Calculations on the reaction C3H9OSi* + H2O → C3H10OSi + OH* at a full inhibitor layer of chlorotrimethylsilane (bound by SiMe3Cl + H* → SiC3H9* + HCl; 2.5 per nm²) on amorphous HfO<sub>2</sub> with 6.7 OH/nm² (1.19 nm² slab cell, gas phase at 10 Pa) with transition-state theory on optB88-vdW//r²SCAN+rVV10 (remark: r2SCAN+rVV10 missed its lab check on layers' densities and losses; one patch of a glass that a learned potential made) yield a log10 of the net rate per site in s⁻¹ at 150 °C, for this reaction in the absence of competing ones of -0.8, a log10 of the net rate per site in s⁻¹ at 250 °C, for this reaction in the absence of competing ones of -0.5, a log10 of the net rate per site in s⁻¹ at 350 °C, for this reaction in the absence of competing ones of -0.4 and a log10 of the net rate per site in s⁻¹ at 450 °C, for this reaction in the absence of competing ones of -0.2.
Calculations on the etch step (*Si)3SiCl + HF(g) → (*Si)3SiF + HCl(g) (HF replacing Cl) on Si(111), with one Cl on each top Si atom (1.15 nm² cell) with r²SCAN+rVV10 yield a change in outward dipole moment per cell from the initial surface to the transition state of 0.08 e Å, a q<sub>Hirshfeld</sub>(reacting Si, TS) of 0.15 e, a q<sub>Hirshfeld</sub>(reacting Cl, TS) of -0.05 e, a q<sub>Hirshfeld</sub>(reacting F, TS) of -0.12 e, a q<sub>Hirshfeld</sub>(reacting H, TS) of 0.10 e and a post-reaction outward dipole of the simulation cell minus that of the pre-reaction surface (any gas-phase product excluded) of -0.04 e Å.
With B3LYP-D4/C-PCM, we obtain for the third TS of aqueous Si–N bond scission by H<sub>3</sub>PO<sub>4</sub> in Si(NH<sub>2</sub>)<sub>3</sub>-N(SiH<sub>3</sub>)<sub>2</sub> (a molecular model of silicon nitride) (3 further explicit waters, etchant at 1 mol/L, associative path; at this point: 2 H transfers) a Si–N distance to the leaving group of 1.734 angstrom and an unsigned wavenumber of the imaginary mode of 980 1/cm.
Calculations on the H-Sn pair (H<sub>i</sub>–Sn<sub>Ge</sub>) in germanium-I (at the measured lattice, charge -1, atom: Sn with 4 Ge at 2.61 to 2.81 Å, part of the defect) with HSE06 ΔSCF on r²SCAN geometries (remark: such values missed their lab check, which had only other elements; one k-point can split like atoms by about 0.3 eV) yield a Sn 3d core-level shift with respect to Sn_Ge in the 0 charge state of -0.71 eV.
Calculations on the reaction Si-CH3 + H2S → Si-SH + CH4 of one molecule with one Si-CH3 bond in hydrogenated amorphous silicon carbonitride (SiCN:H) with 39% H (modelled as Si36N22C28H54) (at one 1.86 Å bond picked as typical, with the attacked Si bonded to 2 N and 2 C, and the leaving C to 3 H and 1 Si at angles of 110°, 111° and 112° to the bond) with transition-state theory on r²SCAN+rVV10 (remark: not checked against measurements; the glass is a bond-switching model; no tunnelling or back reaction) yield a pre-exponential factor including the ZPE term at 25 °C (log10 of the value in s⁻¹) of 12.6, a common logarithm of the rate constant in s⁻¹ at T = 400 °C, given a molecule neighboring the bond of -4.6, a log₁₀ k<sub>eff</sub> (effective rate per bond in s⁻¹, equilibrium with 1 bar gas, 400 °C) of -11.0, a pre-exponential factor including the ZPE term at 400 °C (log10 of the value in s⁻¹) of 12.4, a common logarithm of the rate constant in s⁻¹ at T = 900 °C, given a molecule neighboring the bond of 2.6 and a log₁₀ k<sub>eff</sub> (effective rate per bond in s⁻¹, equilibrium with 1 bar gas, 900 °C) of -4.1.
With RPBE//rev-vdW-DF2, we obtain for the reaction NHCHCHN* → NCHCHN* + H* on Al/Ni-terminated NiAl(110) a barrier height from the adsorbed reactant to the transition state of 1.20 eV.
With rev-vdW-DF2//r²SCAN+rVV10, we obtain for the reaction O-BCl2* + H2O + H2O → O-BCl(OH)* + HCl + H2O (co-reactant's ligand exchange; following O-H* + BCl3 → O-BCl2* + HCl; the grafted B is bonded to one O of the surface) on α-cristobalite SiO<sub>2</sub>(101) with 4.9 Q3 silanols (single Si-OH) per nm² (1.63 nm² slab cell) (remark: not checked against measurements) a binding energy of both co-adsorbed molecules before reaction, negative if bound of -1.57 eV, a reaction energy from separated reactants to separated products of -0.47 eV, an E<sub>rxn</sub> at the most stable site found (separated products vs. separated reactants) of -0.61 eV, an energy of reaction from isolated reactants to adsorbed products, before any product desorbs of -1.42 eV and a combined desorption energy of both gas-phase products of 0.96 eV.
With transition-state theory on rev-vdW-DF2 with r²SCAN+rVV10's prefactor, we obtain for a lone Ni ad-atom directly on GaN(10-10), with no layer in between (remark: the same calculation in r2SCAN+rVV10 missed its lab check on barriers; functionals disagree on its spin) a site-to-site jump frequency per path along the second-easiest direction at 25 °C of 3.4e-13 s⁻¹, a site-to-site jump frequency per path along the second-easiest direction at 100 °C of 3.9e-08 s⁻¹, a site-to-site jump frequency per path along the second-easiest direction at 250 °C of 0.023 s⁻¹ and a site-to-site jump frequency per path along the second-easiest direction at 400 °C of 35 s⁻¹.
Calculations on thermal ALD of RuAl on Al-terminated RuAl(100) from Ru(dmbd)(CO)3, then Al(N(CH3)2)3, then H2 (doses: 10 Pa for 2 s then 100 Pa for 10 s then 100 Pa for 10 s, with 5 s purges, dmbd: 2,3-dimethylbutadiene) with a mean-field microkinetic model on rev-vdW-DF2 (worse than guessing on published processes) (remark: this model missed its lab check; growth from the precursor alone may be false; the model has no sink for the precursor's carbon, so any that stays limits growth; no growth of RuAl, with solid C favoured; that may be false, as this functional puts deposition too far uphill; the co-reactant alone keeps depositing its own metal; not yet steady) yield a net GPC (Al, 200 °C) of 0.039 atoms/nm² and a net GPC (Ru, 200 °C) of 0.00 atoms/nm².
With LAK on r²SCAN geometries, we obtain for an O atom (bonded to 1 In and 2 Ga; 2.62 Å from the defect) at interstitial H (charge -1; as H on metal; nearest metals Ga at 1.7 Å, Ga at 1.8 Å, In at 2.7 Å, Zn at 3.0 Å and Ga at 3.3 Å) in non-crystalline In–Ga–Zn oxide with [In]:[Ga]:[Zn] = 2:1:2 (remark: such values missed their lab check; a learned potential made the glass; usually not the lowest form at this charge) a NQCC C_Q for ¹⁷O of 4.01 MHz.
With HSE06 (relaxed in HSE06), we obtain for N_O in amorphous In-Ga-Zn-O (In:Ga:Zn = 2:1:1) (original O-site coordination: 1 Ga + 2 In at 1.87, 2.05 and 2.14 Å, respectively) (remark: a learned potential made the glass; not checked against measurements, and a related check on crystals missed; one site in one model) a (+1/0) charge transition level below the CBM of 1.34 eV, a (0/-1) charge transition level below the CBM of 0.41 eV, a (+1/-1) charge transition level above the VBM of 1.32 eV, a (+1/0) charge transition level above the VBM of 0.85 eV and a (0/-1) charge transition level above the VBM of 1.79 eV.
With r²SCAN+rVV10, we obtain for GaEt3 adsorbed on 4H-SiC(0001), with one OH on each top Si atom (non-dissociative adsorption, θ = 1.02 nm⁻²) (remark: an idealized termination) an adsorbate net charge from Bader analysis of 0.01 e and a ΔE<sub>vac</sub> on adsorption of 0.12 eV.
Calculations on the gas-phase reaction PH2(iPr) → PH2 + iPr with a collision-limit estimate on ωB97M-V//PBE0-D3(BJ) (remark: not checked against measurements) yield a log10 of an upper bound on the high-pressure rate constant in s⁻¹ at 200 °C of -12.3, a log10 of an upper bound on the high-pressure rate constant in s⁻¹ at 300 °C of -6.9 and a log10 of an upper bound on the high-pressure rate constant in s⁻¹ at 400 °C of -3.1.
With r²SCAN, we obtain for Ti at the Σ13 (320)[001] symmetric tilt grain boundary in fcc Cu (substitutional at a Cu site 1.3 Å from the GB plane, one solute per 0.69 nm²) (remark: this method missed its lab check) a dopant or impurity segregation energy, bulk Cu substitutional site as zero (negative if trapped) of -0.10 eV.
With PBEsol ΔSCF on HSE06 geometries, we obtain for an O atom (bonded to 2 Si at 1.64 to 1.68 Å with an angle of 143°; 5.7 Å from the defect's centre; 0.1 Å into the Si0.75Ge0.25 from the Si0.75Ge0.25/SiO2 interface at the channel's upper face) at interstitial H (charge -1; 1.4 Å into the amorphous SiO2 from the Si0.75Ge0.25/SiO2 interface at the channel's upper face) in a stack of HfO<sub>2</sub>/SiO<sub>2</sub> on (001) Si<sub>0.75</sub>Ge<sub>0.25</sub> coherently strained to silicon (remark: atoms' shifts narrowly missed their lab check; one small model of the interface; the alloy is an ordered stand-in) an O 1s core-level shift (CLS) referenced to the same atom in the defect-free cell of -0.30 eV, an O 1s core-level shift in the initial-state approximation, with respect to the same atom in the absence of the defect of -0.28 eV and a core-hole screening contribution to the O 1s shift with respect to the same atom in the absence of the defect of -0.02 eV.
With GGA-PBEsol, we obtain for Cl substituting for Ni at the metastable form of the coincidence interface of NiAl(110) with N-terminated wurtzite AlN(000-1) (areal solute density 1/0.93 nm⁻², commensurate 8:11 surface cells, θ = 12.4°, ε(AlN) = 3.7%, -2.7%) (remark: not checked against measurements; an idealized interface, with no sites tried inside the AlN; the clean interface may be only metastable; the solute relaxes over 1 Å off that site) an E<sub>seg</sub> at the most stable segregation site, relative to a substitutional site in bulk NiAl (negative if bound) of -3.03 eV.